First-principles data

CuAu-I-type PtMn was studied in OFR2, where its DOS within ~0.4 eV of E<sub>F</sub> equals 0.436 states/eV per atom and its maximum atom-resolved spin moment equals 3.827 Bohr magnetons. As measured, it has an ordered moment of 4.3 μB (tetragonal, for Mn, 290 K).
Within MS-PBEl, Sb at a substitutional site (14-fold site) in delta-Cr (1 in 32) is found to have a DOS within ~0.4 eV of E<sub>F</sub> of 0.754 states/eV per atom.
RhPt2Zn4 in I4/mmm was studied in PBEsol, where its DOS within ~0.4 eV of E<sub>F</sub> equals 0.289 states/eV per atom, its Voigt–Reuss–Hill shear modulus equals 59.83 GPa, its E<sub>Hill</sub> equals 160.1 GPa, its single-crystal elastic constant C11 equals 238.2 GPa, its single-crystal elastic constant C12 equals 108.5 GPa and its single-crystal elastic constant C13 equals 149.5 GPa.
Within r²SCAN, W replacing Pt (4-fold site) in Pt<sub>2</sub>Si in P31m (1 in 18) is found to have a DOS within ~0.4 eV of E<sub>F</sub> of 0.332 states/eV per atom.
Within r2SCAN-L, P replacing Sb in Ca<sub>4</sub>InSb in P4/mmm (1 in 4) is found to have a DOS within ~0.4 eV of E<sub>F</sub> of 0.392 states/eV per atom.
Within PBEsol, Cl replacing B in PtB in R-3m (1 in 14) is found to have a DOS within ~0.4 eV of E<sub>F</sub> of 0.265 states/eV per atom.
The neutral In self-interstitial in In<sub>3</sub>Al<sub>5</sub>N<sub>6</sub>P<sub>2</sub> in P3m1 (64-atom cell) was studied in r²SCAN, where its DOS within ~0.4 eV of E<sub>F</sub> equals 0.047 states/eV per atom.
Within r2SCAN+D3(BJ)-ATM, Ca<sub>2</sub>YCu<sub>2</sub> in P4/mbm is found to have a DOS within ~0.4 eV of E<sub>F</sub> of 0.680 states/eV per atom.
Zr<sub>5</sub>N<sub>5</sub>O<sub>2</sub> in C2/m was studied in r2SCAN+D3(BJ)-ATM, where its DOS within ~0.4 eV of E<sub>F</sub> equals 0.110 states/eV per atom.
Within HSE06, In6GaN2As5 in R3m is found to have a DOS within ~0.4 eV of E<sub>F</sub> of 0.070 states/eV per atom.
Within SCAN+rVV10, Zn replacing Pd in Pd<sub>2</sub>P in Fm-3m (1 in 16) is found to have a DOS within ~0.4 eV of E<sub>F</sub> of 0.567 states/eV per atom.
Within MVS, Mo substituting for Ti (site 3 of 3) in Ti3W3Al2C4 in P3m1 (11.1% Mo) is found to have a DOS within ~0.4 eV of E<sub>F</sub> of 0.419 states/eV per atom.
Within HSE06, Se substituting for P in Ca2Ni4PAs3 in P-4m2 (1 in 4) is found to have a DOS within ~0.4 eV of E<sub>F</sub> of 0.408 states/eV per atom.
Within SOGGA, Zr<sub>3</sub>TiTe<sub>8</sub> in C2/m is found to have a DOS within ~0.4 eV of E<sub>F</sub> of 0.389 states/eV per atom.
Within HSE06, Sb replacing Sn (8-fold site) in La<sub>2</sub>Rh<sub>4</sub>AgSn<sub>3</sub> in C222 (1 in 9) is found to have a DOS within ~0.4 eV of E<sub>F</sub> of 0.446 states/eV per atom.
Ca replacing Sr in Sr<sub>4</sub>SbAs in P4/mmm (1 in 16) was studied in HSE06, where its DOS within ~0.4 eV of E<sub>F</sub> equals 0.417 states/eV per atom.
Within r2SCAN+rVV10, Ti6N2O in P-31m is found to have a DOS within ~0.4 eV of E<sub>F</sub> of 0.660 states/eV per atom.
YNi<sub>2</sub>Zn<sub>4</sub> in P4<sub>2</sub>/mnm was studied in LDA, where its DOS within ~0.4 eV of E<sub>F</sub> equals 0.435 states/eV per atom.
AgCo<sub>3</sub>IrAl<sub>3</sub> in P4mm was studied in r²SCAN, where its DOS within ~0.4 eV of E<sub>F</sub> equals 0.432 states/eV per atom, its spin polarisation of the electronic states near the Fermi level equals -32.84 % and its maximum atom-resolved spin moment equals 2.035 Bohr magnetons.
Within PBEsol, MgRh<sub>2</sub>Si in P4/mmm is found to have a DOS within ~0.4 eV of E<sub>F</sub> of 0.341 states/eV per atom.
Sb replacing Bi in Au<sub>7</sub>Bi in Fm-3m (1 in 4) was studied in r2SCAN+D3(BJ)-ATM+SOC, where its DOS within ~0.4 eV of E<sub>F</sub> equals 0.329 states/eV per atom.
Within r2SCAN-L, Ta<sub>4</sub>Nb<sub>4</sub>AsP<sub>7</sub> in Cm is found to have a DOS within ~0.4 eV of E<sub>F</sub> of 0.210 states/eV per atom.
Within HISS, Ir8Al7Co in Cmmm (middle pair) is found to have a DOS within ~0.4 eV of E<sub>F</sub> of 0.077 states/eV per atom, a spin polarisation of the electronic states near the Fermi level of 4.77 %, a total spin magnetic moment of the cell of 5.579 Bohr magnetons and a maximum atom-resolved spin moment of 2.458 Bohr magnetons.
Neutral In on the Ag site (next to 12 Ag) in Au<sub>3</sub>Ag<sub>5</sub>In<sub>4</sub> in P3m1 (48-atom cell) was studied in HSEsol, where its DOS within ~0.4 eV of E<sub>F</sub> equals 0.273 states/eV per atom.